Computed values

At the ωB97M-V/SMD//B3LYP-D4 level, Si–Si bond oxidation in Si(SiH3)(OH)2-SiH3 (Si cluster model) by aqueous HO2⁻ (1 M etchant, +3 explicit H2O, multi-step oxidation) (remark: this method missed its lab check) shows an activation free energy at 25 °C (largest rise from the reactants or any earlier minimum) of 27.2 kJ mol⁻¹ and a common logarithm of the transition-state theory (TST) rate per bond per second in 1 molar etchant at 25 °C of 8.0.

At the RPBE//r2SCAN+rVV10 level, the reaction Ni* + HCOOH(g) → Ni(HCOO)* + H* (on O) at a top Ni atom (originally bonded to 5 O) on bare NiO(100) (1.38 nm² cell) (remark: not checked against measurements) shows a ΔE_rxn for the ligand-uptake step of -0.56 eV.

At the r2SCAN on HSE06 geometries level, a magnesium–fluorine defect pair (Mg_Si–F_O) in α-quartz SiO2 (charge 0, spin 1/2, about C1 symmetry, nucleus: O with 1 Si at 1.56 Å and 1 Mg at 1.82 Å, 3.16 Å from the atom with the most spin) (remark: HSE06, which gave the structure, may spread the hole too far; in a test radical the isotropic part was over 25% off the all-electron value) shows an a_iso(¹⁷O) of -8.38 MHz and an anisotropic ¹⁷O hyperfine coupling constant b (A∥ = a + 2b) of -14.0 MHz.

At the r2SCAN level, an In atom (bonded to 5 O at 2.09 to 2.17 Å) in amorphous In-Ga-Zn oxide (In:Ga:Zn = 2:1:1) (defect-free, quenched sample 1) (remark: such values missed their lab check, which had only other elements; a learned potential made the glass) shows a C_Q (e²qQ/h) of ¹¹⁵In of 359 MHz and an asymmetry parameter η of the electric field gradient tensor of 0.41.

According to scalar-relativistic CCSD(T), an isolated pair of neutral Ca and Ni atoms (lowest electronic state found, relative to the separate atoms) (remark: not checked against measurements) has a potential energy of interaction with the atoms 1.1 Å apart of 38.19 eV, a potential energy of interaction with the atoms 1.2 Å apart of 22.70 eV, a potential energy of interaction with the atoms 1.3 Å apart of 13.03 eV, a potential energy of interaction with the atoms 1.4 Å apart of 7.155 eV, a potential energy of interaction with the atoms 1.5 Å apart of 3.663 eV and a potential energy of interaction with the atoms 1.6 Å apart of 1.630 eV.

At the CCSD(T)//ωB97X-D3(BJ) level, the electron-attachment-induced fragmentation of vapor-phase RuF(OH) into Ru(OH)⁻ and neutral F (remark: not checked against measurements; a ground state's spin is unsure) shows a thermodynamic threshold energy at 0 K of 4.03 eV.

According to r2SCAN-D4/SMD//B3LYP-D4 with no outer waters, the aqueous equilibrium [La(H2O)9]³⁺ + Cl⁻ ⇌ [LaCl(H2O)7]²⁺ + 2 H2O (remark: the same calculation in ωB97M-V/SMD missed its lab check; the method's mean absolute error on like measurements is 8.8 log units) has a log₁₀ K_bind (25 °C) of 4.1.

According to r2SCAN on r2SCAN+rVV10 geometries, a surface Co atom (bonded to 9 Co, and to Cl of the adsorbate; 0.1 Å above the adsorbate-free surface's top heavy atom; one of 3 alike) beside reacted SiMe3Cl (split into C2H6Si (on Co), CH3 (on Co) and Cl (on Co)) on Co(0001) (clean surface) (surface coverage 1.19 nm⁻²) (remark: other products may be lower) has a net Bader charge of the cobalt atom in the ground state of 0.12 e, a Q_Bader of Co (final state, incl. core-hole charge) of 0.00 e, a ground-state spin moment on the cobalt atom of 1.85 μ_B, a m_spin at the Co site (core hole present) of 0.53 μ_B and a difference between the highest and lowest initial-state Co 2p3/2 shifts of like atoms of 0.05 eV.

According to B2GP-PLYP-D3(BJ)//ωB97X-D3(BJ), the gas-phase dissociation BiH → Bi + H (remark: not checked against measurements) has a bond dissociation energy (BDE) at 0 K of 2.12 eV.

According to r2SCAN+rVV10, a free-standing (010) slab of monoclinic (P21/c) ZrO2 with 6 cation layers (2 HCl adsorbed on each surface per 27 Å² cell) (remark: not checked against measurements; sensitive to the arrangement of H; the k-mesh can miss a band edge) has an ionisation energy (mean of both faces) of 7.93 eV, an average electron affinity (EA) of the top and bottom surfaces of 4.37 eV and a theoretical electronic band gap (counting any surface states) of 3.56 eV.

At the r2SCAN+rVV10 level, the reaction CH3* + H* → CH4(g) (recombinative desorption) at two bonded surface atoms (Sc-CH3 and N-H) on otherwise clean GaN(10-10) surface (A = 1.32 nm² per surface cell) (remark: not checked against measurements) shows a net reaction energy to the desorbed, separated products of 0.58 eV.

At the r2SCAN level, an In atom (bonded to 5 O and 1 H; to 6 O without the defect; 2.02 Å from the defect) at an O vacancy holding one H (charge +1; as H on metal; the missing O was bonded to 3 In and 1 Ga; nearest metals In at 2.1 Å, In at 2.4 Å, In at 2.5 Å, Ga at 3.2 Å and Ga at 3.4 Å) in amorphous oxide of In and Ga in the atomic ratio 3:1 (remark: such values missed their lab check, which had only other elements; a learned potential made the glass; includes a lasting rearrangement of the glass; the sign means little, as η is near 1) shows a C_Q (e²qQ/h) of ¹¹⁵In of -125 MHz and an asymmetry parameter η of the electric field gradient tensor of 0.93.

According to PBEsol on HSE06 geometries, N on O's site next to a vacancy of Al in α-Al2O3 (R-3c) (charge -1, spin 1/2, about C1 symmetry, nucleus: O with 3 Al at 1.76 to 1.83 Å, 2.76 Å from the atom with the most spin) has an a_iso(¹⁷O) of -3.08 MHz, an anisotropic ¹⁷O hyperfine coupling constant b (A∥ = a + 2b) of -3.22 MHz, an oxygen-17 quadrupole coupling constant (QCC) of 2.78 MHz and a ∫(ρ↑ − ρ↓) dV over the atom's Voronoi cell of 0.020 electrons.

At the RPBE//r2SCAN+rVV10 level, the removal of one surface atom as HfF4(g) on hydroxylated monoclinic HfO2(-111), with 2.3 terminal OH and 2.3 bridging OH per nm², after replacing 4.6 OH per nm² by F (1.31 nm² cell) (remark: not checked against measurements; an upper bound) shows a ΔE_rem (minimum over sites found, any ligands supplied by the surface) of 4.87 eV.

At the LDA level, (Al, Mo) co-doped rutile TiO2 with 2 Al and 1 Mo on Ti sites in 8 formula units (lowest-energy configuration found, relaxed at zero stress, space group Imm2, ideal rutile axes a ≤ b, single domain, clamped, 0 K) (remark: the same calculation in r2SCAN+rVV10 missed its lab check; the cell is polar, so this may be a frozen ferroelectric's response; undoped rutile TiO2 comes out much too soft) shows an average static dielectric constant of 40.7, an a-axis static dielectric constant of 35.5, a static permittivity in the b direction of 35.5 and a c-axis static κ of 50.9.

According to RPBE//rev-vdW-DF2, dissociation of adsorbed AlH2F into adsorbed AlH2 and an adsorbed F atom on Al-terminated γ-TiAl(110) (remark: a bond is so stretched that an adsorbate may be little more than its pieces) has an energy barrier for the surface reaction from the adsorbed initial state of 0.54 eV.